formula; space group; case; functional; remark; net spin on all the Al atoms [electrons]; net spin on all the N atoms [electrons]; net spin on all the O atoms [electrons]; net spin on all the Si atoms [electrons]
α-aluminum oxide; R-3c, #167; Si–N defect pair (SiAl–NO), charge -1, spin 1/2, about C1 symmetry; r2SCAN on HSE06 geometries; this charge is never the stable one; 0.04; 0.04; 0.39; 0.53